DFT results

Q: What does r2SCAN give for a Si vacancy with added 4 H near the interface of SiO2 on the polar faces of 4H-SiC (depth 3.2 Å in the 4H-SiC, SiO2 on Si-face (0001), interface 1) (remark: one site in one model; not checked against measurements)?
A: The binding energy (positive if bound) relative to 4 free H atoms (Fermi level at mid-gap of 4H-SiC) is 15.75 eV and the binding energy (positive if bound) relative to 4 free H atoms (Fermi level at the CBM of 4H-SiC) is 13.35 eV.

Task: estimate the HISS result for a Si vacancy with added 4 H near the interface of SiO2 on Si(001) (model 3) (3.4 Å into the Si from interface 1) (remark: one site in one model; includes a wider rearrangement of the stack; not checked against measurements).
Answer: binding energy (positive if bound) relative to 4 free H atoms (Fermi level at the CBM of Si) 12.15 eV